Computed values

gas-phase ion-pair formation e⁻ + BMe(PH3) → B(PH3)⁺ + CH3⁻ + e⁻ by B2GP-PLYP-D3(BJ)//ωB97X-D3(BJ) (remark: not checked against measurements; a ground state's spin is unsure) => thermochemical threshold at 0 K 10.51 eV
gas-phase dissociative ionization e⁻ + AlCl3(NCMe) → AlCl3 + MeCN⁺ + 2 e⁻, NCMe: acetonitrile by B2GP-PLYP-D3(BJ)//ωB97X-D3(BJ) (remark: not checked against measurements) => thermochemical threshold at 0 K 13.33 eV
gas-phase dissociative ionization e⁻ + MoO2(OEt) → MoO2⁺ + OEt + 2 e⁻ by CCSD(T)//ωB97X-D3(BJ) (remark: not checked against measurements; some of this molecule's thresholds have a large triples correction; a structure keeps a stray imaginary mode) => thermochemical threshold at 0 K 13.06 eV
gas-phase ion-pair dissociation e⁻ + MnBr(CO)4 → Mn(CO)4⁺ + Br⁻ + e⁻ by PBE0-D3(BJ)//ωB97X-D3(BJ) (remark: not checked against measurements; a ground state's spin is unsure) => thermochemical threshold at 0 K 7.04 eV
gas-phase dissociative electron attachment e⁻ + GaMe2(NiPr2) → GaMe(NiPr2)⁻ + CH3 by PBE0-D3(BJ)//ωB97X-D3(BJ) (remark: not checked against measurements) => thermochemical threshold at 0 K 2.00 eV
dissociative attachment process e + ZnH(OH) → H + Zn(OH)⁻ in the gas phase by CCSD(T)//ωB97X-D3(BJ) (remark: not checked against measurements) => thermochemical threshold at 0 K 1.92 eV
dissociative electron attachment to gas-phase SeOF yielding O⁻ and SeF by ωB97M-V//ωB97X-D3(BJ) (remark: not checked against measurements) => thermochemical threshold at 0 K 2.79 eV
dissociative attachment process e + AsO(OH) → O + As(OH)⁻ in the gas phase by CCSD(T)//ωB97X-D3(BJ) (remark: not checked against measurements) => thermochemical threshold at 0 K 4.86 eV
formation of a rearranged CoHCl⁺ ion via e⁻ + CoH2Cl → CoHCl⁺ + H + 2e⁻ in the gas phase by r²SCAN-D4//ωB97X-D3(BJ) (remark: not checked against measurements; a ground state's spin is unsure; a species has a lower, rearranged form) => thermochemical threshold at 0 K 9.95 eV
gas-phase ion-pair dissociation e⁻ + MoBr(CO) → Mo(CO)⁺ + Br⁻ + e⁻ by PBE0-D3(BJ)//ωB97X-D3(BJ) (remark: not checked against measurements) => thermochemical threshold at 0 K 7.38 eV
gas-phase ion-pair formation e⁻ + AlMe2(tBu) → AlMe2⁻ + tBu⁺ + e⁻ by B2GP-PLYP-D3(BJ)//ωB97X-D3(BJ) (remark: not checked against measurements) => thermochemical threshold at 0 K 8.81 eV
gas-phase electron-impact dissociative ionization BFBr2 + e⁻ → F⁺ + BBr2 + 2e⁻ by ωB97M-V//ωB97X-D3(BJ) (remark: not checked against measurements) => thermochemical threshold at 0 K 24.54 eV
the gas-phase dissociative ionization e⁻ + Ti(NMe2)(OH) → Ti(NMe2)⁺ + OH + 2 e⁻ by CCSD(T)//ωB97X-D3(BJ) (remark: not checked against measurements) => thermochemical threshold at 0 K 11.36 eV
the gas-phase dissociative ionization e⁻ + AlMe(OMe)2 → AlMe(OMe)⁺ + OCH3 + 2 e⁻ by r²SCAN-D4//ωB97X-D3(BJ) (remark: not checked against measurements) => thermochemical threshold at 0 K 11.15 eV
Mo–S bond scission on electron attachment to gas-phase MoS giving Mo⁻ and neutral S by r²SCAN-D4//ωB97X-D3(BJ) (remark: not checked against measurements) => thermochemical threshold at 0 K 3.50 eV
gas-phase dissociative electron attachment e⁻ + SiH2Et → SiH2 + C2H5⁻ by r²SCAN-D4//ωB97X-D3(BJ) (remark: not checked against measurements) => thermochemical threshold at 0 K 3.15 eV
e + SiH2(SH) → H + SiH(SH)+ + 2e (dissociative ionization, gas phase) by ωB97M-V//ωB97X-D3(BJ) (remark: not checked against measurements) => thermochemical threshold at 0 K 10.98 eV
gas-phase dissociative ionization e⁻ + HfMeCl → HfMe + Cl⁺ + 2 e⁻ by PBE0-D3(BJ)//ωB97X-D3(BJ) (remark: not checked against measurements) => thermochemical threshold at 0 K 18.17 eV
gas-phase dissociative electron attachment e⁻ + SiCl2(NHMe2) → SiCl(NHMe2) + Cl⁻ by r²SCAN-D4//ωB97X-D3(BJ) (remark: not checked against measurements) => thermochemical threshold at 0 K 0.82 eV
dissociative attachment process e + PH(SiH3) → H + P(SiH3)⁻ in the gas phase by ωB97M-V//ωB97X-D3(BJ) (remark: not checked against measurements) => thermochemical threshold at 0 K 1.62 eV
gas-phase ion-pair dissociation e⁻ + SiF2I2 → SiFI2⁺ + F⁻ + e⁻ by B2GP-PLYP-D3(BJ)//ωB97X-D3(BJ) (remark: not checked against measurements) => thermochemical threshold at 0 K 10.52 eV
gas-phase dissociative electron attachment e⁻ + SbH2Me → SbH2⁻ + CH3 by CCSD(T)//ωB97X-D3(BJ) (remark: not checked against measurements) => thermochemical threshold at 0 K 1.02 eV
gas-phase ion-pair formation e⁻ + Rh(acac) → Rh⁺ + acac⁻ + e⁻, acac: acetylacetonato by PBE0-D3(BJ)//ωB97X-D3(BJ) (remark: not checked against measurements; a ground state's spin is unsure; an atom's spin-orbit lowering may be too small) => thermochemical threshold at 0 K 8.06 eV
dissociative electron attachment to gas-phase CrO2Cl yielding Cl⁻ and CrO2 by B2GP-PLYP-D3(BJ)//ωB97X-D3(BJ) (remark: not checked against measurements; the double hybrid and the other functionals disagree; spin-contaminated) => thermochemical threshold at 0 K -1.43 eV